Within hybrid DFT (HSE06), a substitutional iron impurity at the gallium site in wurtzite gallium(III) nitride is found to have a charge-state transition level (0/+) referenced to the VBM of 0.05 eV, a charge-state transition level (0/+) under the CBM of 3.15 eV, a charge-state transition level (-/0) referenced to the VBM of 2.72 eV and a charge-state transition level (-/0) under the CBM of 0.47 eV. Experiment gives GaN (P63mc) a defect level below the conduction band of 0.5 eV (for Fe, acceptor-like trap, approximate).

Within r²SCAN+rVV10, a random alloy of W0.95Zr0.05S2 in R3m is found to have a volume per atom of 18.2 Å³ per atom.

Within DFT (r2SCAN), Mg3PdAu2Ga3(10-10) surface in P-62m (terminated by Mg over Au) is found to have an out-of-plane displacement of outer magnesium atoms (positive away from the slab centre) of -0.02 Å.

A substitutional carbon impurity at the nitrogen site in Sr2GaGeN in P2_1/m (in the growth regime where the defect forms most readily) was studied in r²SCAN with HSE06 band edges, where its formation energy ΔEf with the Fermi level at the center of the bandgap equals 2.35 eV.

Sc2Pt4GaAl(10-11) surface in P-3m1 (terminated by Al over Sc and, on the other side, terminated by Sc over Pt) was studied in DFT (r2SCAN), where its averaged surface energy E_surf equals 1.66 J/m² and its tensile surface stress averaged over both faces and all in-plane directions equals 0.4 N/m.

A substitutional aluminum impurity at the germanium site in Mg2SnGeN4 in Pmn2_1 (μi fixed by the host's decomposition phases) was studied in r²SCAN with HSE06 band edges (remark: further charges may be stable), where its charge-state 0 formation energy (EF at the VB maximum) equals 1.43 eV and its charge-state -1 formation energy (EF at the VB maximum) equals 2.34 eV.

Y6P2Se3S(001) surface in C2/m (terminated by a half layer of S over Y) was studied in DFT (r2SCAN), where its out-of-plane displacement of outer sulfur atoms (positive away from the slab centre) equals -0.06 Å.

A dilute Si solute in Ni4B3 in C2/c was studied in DFT (r2SCAN) (remark: it replaces B), where its ΔH_soln (at solute saturation) equals 0.80 eV and its relaxation volume ΔV_rel equals 5.7 Å³ per solute atom.

A substitutional nickel impurity at the calcium site in SrCa2O3 in P-3m1 was studied in r²SCAN with HSE06 band edges, where its emission linewidth at room temperature for hole capture by the -1 charge state equals 0.74 eV.

An oxygen vacancy defect in Sr2ZrO4 in Pbam (4g (0.21, 0.05, 0)) was studied in hybrid DFT (HSE06) (remark: further charges may be stable), where its charge-state transition level (+/2+) referenced to the VBM equals 3.21 eV, its charge-state transition level (+/2+) under the CBM equals 1.90 eV, its charge-state transition level (0/+) referenced to the VBM equals 4.13 eV and its charge-state transition level (0/+) under the CBM equals 0.98 eV.

Within r²SCAN+rVV10 with HSE06 band edges, a substitutional carbon impurity at the arsenic site in K3AlAs2 in P-1 (2i site at (0.37, 0.28, 0.65)) (remark: further charges may be stable) is found to have a charge-state transition level (0/2+) referenced to the VBM of 0.47 eV and a charge-state transition level (0/2+) under the CBM of 0.69 eV.

A native oxygen interstitial in zincite (zinc(II) oxide) was studied in DD-RSH-CAM, where its 0–0 transition energy for electron capture starting from charge state +1 equals 2.25 eV, its lattice relaxation energy for electron capture by the +1 charge state equals 1.42 eV, its avg. phonon energy (e⁻ capture at q = +1) equals 108 meV, its lower limit on the Huang–Rhys factor for electron capture by a center of charge +1 equals 13.2 and its classical electron capture barrier for charge state +1 equals 0.12 eV.

Within r²SCAN+rVV10, Ba8IrO2(001) surface in C2/m (terminated by O over Ba) is found to have a surface energy σ of 0.36 J/m².

Within r²SCAN+rVV10 with HSE06 band edges, N on S's site in Ba4SeS3 in Cmmm (site 2d at 0 0 0.5) is found to have an emission linewidth at room temperature for hole capture by the -1 charge state of 0.42 eV.

Within r²SCAN with HSE06 band edges, a sulfur vacancy defect in Na2Ba2UO2S4 in P-1 (2i site at (0.32, 0.66, 0.82)) (remark: further charges may be stable) is found to have a charge-state transition level (+/2+) referenced to the VBM of 0.92 eV and a charge-state transition level (+/2+) under the CBM of 1.63 eV.

Within r²SCAN with HSE06 band edges, a substitutional nitrogen impurity at the oxygen site in LaCuOSe (lanthanum copper oxyselenide) in P4/nmm (in the growth regime where the defect forms most readily) is found to have a formation energy ΔEf with the Fermi level at the center of the bandgap of 1.62 eV.

Within DFT (r2SCAN), the (110) surface of ZrRh3B in Pm-3m (ending in 2 Rh over ZrRhB) is found to have a workfunction of 3.97 eV.

Within r²SCAN+rVV10 with HSE06 band edges, Al vacancy in InGaAlSb3 in Imm2 is found to have a charge-state transition level (3-/2-) referenced to the VBM of 0.57 eV and a charge-state transition level (3-/2-) under the CBM of 0.38 eV.

Within r²SCAN with HSE06 band edges, a substitutional magnesium impurity at the lanthanum site in La(CN2)Cl in P2_1/m (μi fixed by the host's decomposition phases) (remark: further charges may be stable) is found to have a charge-state 0 formation energy (EF at the VB maximum) of 3.70 eV and a charge-state -1 formation energy (EF at the VB maximum) of 4.68 eV.

Within DFT (r2SCAN), the (01-12) surface of Ca4PtO6 in R-3c (ending in half a plane of O over half a plane of PtO and Ca) is found to have a surface energy σ of 1.81 J/m².

Within PBE0, Mg on In's site next to Zn on In's site in bixbyite In2O3 in Ia-3 is found to have a complex binding energy (> 0 is attractive) for (Mg_In–Zn_In) (q = 0) formed from Mg_In (q = 0) + Zn_In (q = 0) of 1.53 eV and a complex binding energy (> 0 is attractive) for (Mg_In–Zn_In) (q = -2) formed from Mg_In (q = -1) + Zn_In (q = -1) of -0.37 eV.

Cu2ZnO4(311) surface in Fd-3m (terminated by O (out of 3 O) over Cu, from the bulk band edges) was studied in DFT (r2SCAN), where its IP equals 6.97 eV.

A substitutional beryllium impurity at the aluminum site in 4H-aluminium nitride (Wyckoff position 2b at (1/3, 2/3, 0.25)) was studied in r²SCAN with HSE06 band edges (remark: further charges may be stable), where its photoluminescence linewidth at room temperature for recombination of a conduction-band electron with the defect in charge state 0 equals 0.70 eV.

Within hybrid DFT (HSE06), Li on Mg's site in Cu2MgSnTe4 in I-42m is found to have a charge-state transition level (-/0) referenced to the VBM of 0.06 eV and a charge-state transition level (-/0) under the CBM of 0.88 eV.